First-principles data

Formula, Case, Functional, Remark, Result
amorphous InGaZnO4 with a low mass density of 5.24 g cm⁻³, "In atom (bonded to 5 O; to 6 O without the defect; 2.78 Å from the defect) at an O vacancy (charge 0; the missing O was bonded to 3 In and 1 Zn; nearest metals In at 1.5 Å, In at 2.0 Å, Zn at 2.8 Å, In at 2.8 Å and In at 3.3 Å)", HSE06 on r2SCAN geometries, "such values missed their lab check, which had only other elements; a learned potential made the glass", ¹¹⁵In quadrupole coupling C_Q (eQV_zz/h) 296 MHz
amorphous In-Zn-O with In:Zn = 5:1, "In atom (bonded to 6 O; 3.52 Å from the defect) at interstitial H (charge +1; as a hydroxyl; nearest metals In at 2.4 Å, Zn at 2.5 Å, In at 2.6 Å, Zn at 2.9 Å and In at 3.2 Å)", LAK on r2SCAN geometries, "such values missed their lab check, which had only other elements; a learned potential made the glass", ¹¹⁵In quadrupole coupling C_Q (eQV_zz/h) 261 MHz
"In-Ga-Zn oxide (amorphous, 5:1:3 metal atomic ratio)", "In atom (bonded to 5 O; 3.59 Å from the defect) at an O vacancy holding two H (charge +2; as one H on metal and a hydroxyl; the missing O was bonded to 3 In and 1 Zn; nearest metals In at 2.0 Å, In at 2.5 Å, In at 2.6 Å, Zn at 2.6 Å and In at 3.6 Å)", LAK on r2SCAN geometries, "such values missed their lab check, which had only other elements; a learned potential made the glass; the sign means little, as η is near 1", ¹¹⁵In quadrupole coupling C_Q (eQV_zz/h) 184 MHz
amorphous-phase In2O3, "In atom (bonded to 5 O; 3.83 Å from the defect) at interstitial H (charge -1; as H on metal; nearest metals In at 1.8 Å, In at 2.0 Å, In at 2.5 Å, In at 3.3 Å and In at 3.7 Å)", HSE06 on r2SCAN geometries, "such values missed their lab check, which had only other elements; a learned potential made the glass; usually not the lowest form at this charge", ¹¹⁵In quadrupole coupling C_Q (eQV_zz/h) 112 MHz
"In-Ga-Zn oxide (amorphous, 2:1:1 metal atomic ratio)", "In atom (bonded to 5 O; to 6 O without the defect; 3.61 Å from the defect) at interstitial H (charge -1; as H on metal; nearest metals Ga at 1.8 Å, In at 2.0 Å, Zn at 2.5 Å, In at 3.1 Å and Ga at 3.2 Å)", HSE06 on r2SCAN geometries, "such values missed their lab check, which had only other elements; a learned potential made the glass; usually not the lowest form at this charge", ¹¹⁵In quadrupole coupling C_Q (eQV_zz/h) 122 MHz
amorphous In-Ga-Zn oxide (In:Ga:Zn = 3:1:1), "In atom (bonded to 6 O; 3.60 Å from the defect) at an O vacancy (charge +2; the missing O was bonded to 2 In and 2 Zn; nearest metals Zn at 2.2 Å, In at 2.4 Å, In at 2.5 Å, Zn at 2.7 Å and Ga at 3.4 Å)", HSE06 on r2SCAN geometries, "such values missed their lab check, which had only other elements; a learned potential made the glass", ¹¹⁵In quadrupole coupling C_Q (eQV_zz/h) -120 MHz
"In-Ga-Zn oxide (amorphous, 3:1:2 metal atomic ratio)", "In atom (bonded to 6 O at 2.08 to 2.56 Å), defect-free, melt-quenched sample 4", r2SCAN with semicore states, "such values missed their lab check, which had only other elements; a learned potential made the glass", ¹¹⁵In quadrupole coupling C_Q (eQV_zz/h) -208 MHz
"In-Ga-Zn oxide (amorphous, 10:1:1 metal atomic ratio)", "In atom (bonded to 6 O; 2.60 Å from the defect) at interstitial H (charge +1; as a hydroxyl; nearest metals In at 2.6 Å, In at 2.6 Å, Ga at 2.7 Å, In at 3.1 Å and Zn at 3.2 Å)", r2SCAN, "such values missed their lab check, which had only other elements; a learned potential made the glass", ¹¹⁵In quadrupole coupling C_Q (eQV_zz/h) 147 MHz; electric field gradient asymmetry parameter 0.54
"In-Ga-Zn oxide (amorphous, 4:1:1 metal atomic ratio)", "In atom (bonded to 5 O; 3.00 Å from the defect) at an O vacancy holding one H (charge -1; as H on metal; the missing O was bonded to 4 In; nearest metals Ga at 1.7 Å, In at 1.7 Å, In at 1.8 Å, In at 3.2 Å and Zn at 3.6 Å)", r2SCAN, "such values missed their lab check, which had only other elements; a learned potential made the glass; it may ionize in a larger cell; metals trap two of the electrons, and in HSE06 such forms are almost never as stable as charge +1; the sign means little, as η is near 1", ¹¹⁵In quadrupole coupling C_Q (eQV_zz/h) -380 MHz; electric field gradient asymmetry parameter 0.97
"In-Ga-Zn oxide (amorphous, 4:2:3 metal atomic ratio)", "In atom (bonded to 5 O at 2.08 to 2.21 Å), defect-free, melt-quenched sample 5", r2SCAN with semicore states, "such values missed their lab check, which had only other elements; a learned potential made the glass", ¹¹⁵In quadrupole coupling C_Q (eQV_zz/h) -219 MHz
amorphous In-Ga-O with In:Ga = 3:1, "In atom (with a share of the trapped electrons; neighbours O at 2.12, 2.14, 2.16 and 2.27 Å; nearest metal In at 2.86 Å; 4.28 Å from the defect) at interstitial H (charge -1; as a hydroxyl; nearest metals Ga at 2.4 Å, Ga at 2.5 Å, In at 2.7 Å, Ga at 2.8 Å and In at 3.0 Å)", HSE06 on r2SCAN geometries, "such values missed their lab check, which had only other elements; a learned potential made the glass; it may ionize in a larger cell; metals trap two of the electrons, and in HSE06 such forms are almost never as stable as charge +1; includes a lasting rearrangement of the glass", ¹¹⁵In quadrupole coupling C_Q (eQV_zz/h) -64 MHz; electric field gradient asymmetry parameter 0.72
"In-Ga-Zn oxide (amorphous, 1:4:1 metal atomic ratio)", "In atom (bonded to 6 O; 3.72 Å from the defect) at interstitial H (charge +1; as a hydroxyl; nearest metals Ga at 2.5 Å, Ga at 2.5 Å, Ga at 2.7 Å, Ga at 2.7 Å and Ga at 2.8 Å)", HSE06 on r2SCAN geometries, "such values missed their lab check, which had only other elements; a learned potential made the glass", ¹¹⁵In quadrupole coupling C_Q (eQV_zz/h) -259 MHz
amorphous In-Zn-O with In:Zn = 2:1, "In atom (bonded to 5 O; to 6 O without the defect; 2.85 Å from the defect) at an O vacancy (charge +2; the missing O was bonded to 3 In and 1 Zn; nearest metals Zn at 1.9 Å, In at 2.1 Å, In at 2.4 Å, In at 2.9 Å and In at 3.3 Å)", r2SCAN, "such values missed their lab check, which had only other elements; a learned potential made the glass; includes a lasting rearrangement of the glass", ¹¹⁵In quadrupole coupling C_Q (eQV_zz/h) 188 MHz; electric field gradient asymmetry parameter 0.55
"In-Ga-Zn oxide (amorphous, 2:2:1 metal atomic ratio)", "In atom (bonded to 6 O at 2.12 to 2.33 Å), defect-free, melt-quenched sample 2", r2SCAN with semicore states, "such values missed their lab check, which had only other elements; a learned potential made the glass; the sign means little, as η is near 1", ¹¹⁵In quadrupole coupling C_Q (eQV_zz/h) 152 MHz
amorphous In-Ga-O with In:Ga = 1:1, "In atom (bonded to 6 O at 2.06 to 2.39 Å), defect-free, melt-quenched sample 2", HSE06 on r2SCAN geometries, "such values missed their lab check, which had only other elements; a learned potential made the glass", ¹¹⁵In quadrupole coupling C_Q (eQV_zz/h) -244 MHz
amorphous In-Ga-O with In:Ga = 1:5, "In atom (bonded to 6 O; 3.35 Å from the defect) at an O vacancy (charge 0; the missing O was bonded to 2 In and 2 Ga; nearest metals In at 2.0 Å, In at 2.0 Å, Ga at 2.1 Å, Ga at 2.5 Å and Ga at 3.1 Å)", HSE06 on r2SCAN geometries, "such values missed their lab check, which had only other elements; a learned potential made the glass", ¹¹⁵In quadrupole coupling C_Q (eQV_zz/h) -439 MHz
"In-Ga-Zn oxide (amorphous, 5:1:6 metal atomic ratio)", "In atom (bonded to 5 O; 3.77 Å from the defect) at interstitial H (charge -1; as a hydroxyl; nearest metals In at 2.5 Å, In at 2.6 Å, Zn at 2.6 Å, Zn at 2.7 Å and In at 2.9 Å)", HSE06 on r2SCAN geometries, "such values missed their lab check, which had only other elements; a learned potential made the glass; it may ionize in a larger cell; metals trap two of the electrons, and in HSE06 such forms are almost never as stable as charge +1; includes a lasting rearrangement of the glass", ¹¹⁵In quadrupole coupling C_Q (eQV_zz/h) 277 MHz
amorphous In-Ga-O with In:Ga = 2:1, "In atom (bonded to 5 O and 1 H; to 6 O without the defect; 1.99 Å from the defect) at interstitial H (charge -1; as H on metal; nearest metals In at 1.9 Å, In at 2.0 Å, In at 2.4 Å, Ga at 2.7 Å and Ga at 3.2 Å)", r2SCAN, "such values missed their lab check, which had only other elements; a learned potential made the glass; usually not the lowest form at this charge", ¹¹⁵In quadrupole coupling C_Q (eQV_zz/h) 209 MHz; electric field gradient asymmetry parameter 0.45
"In-Ga-Zn oxide (amorphous, 2:1:3 metal atomic ratio)", "In atom (bonded to 5 O; 3.08 Å from the defect) (the higher in coupling of 2 such) at an O vacancy holding one H (charge -1; as H on metal; the missing O was bonded to 1 In, 2 Ga and 1 Zn; nearest metals Ga at 1.3 Å, In at 1.7 Å, Zn at 2.7 Å, Ga at 3.1 Å and Zn at 3.3 Å)", HSE06 on r2SCAN geometries, "such values missed their lab check, which had only other elements; a learned potential made the glass; metals trap two of the electrons, and in HSE06 such forms are almost never as stable as charge +1", ¹¹⁵In quadrupole coupling C_Q (eQV_zz/h) 199 MHz
"In-Ga-Zn oxide (amorphous, 1:3:2 metal atomic ratio)", "In atom (bonded to 5 O at 2.09 to 2.30 Å), defect-free, melt-quenched sample 3", r2SCAN, "such values missed their lab check, which had only other elements; a learned potential made the glass; the sign means little, as η is near 1", ¹¹⁵In quadrupole coupling C_Q (eQV_zz/h) 183 MHz; electric field gradient asymmetry parameter 0.91